Q: What does DFT (r2SCAN) give for a neutral vacant Zn site in zinc telluride (32-atom cell, Te-rich)?
A: The E$_{form}$ is 1.3 eV.

Task: estimate the PET-OMAD-S (machine-learned potential) result for a neutral vacant Al site in cubic AlNb$_6$Sb [#200] (32-atom cell, from the pure elements).
Answer: E$_{form}$ 4.0 eV

Task: estimate the r2SCAN+rVV10 result for a neutral Ge-on-Si antisite defect in trigonal Sn$_3$SiGe$_4$ [#156] (32-atom cell, from the pure elements) (remark: doubtful: it includes the strain energy of another functional's geometry).
Answer: E$_{form}$ -0.2 eV

Task: estimate the PBE+D3(BJ) result for a neutral S self-interstitial in Sb2SSeTe [R3m] (35 atoms per supercell, pure elements as reference).
Answer: E$_{form}$ 1.1 eV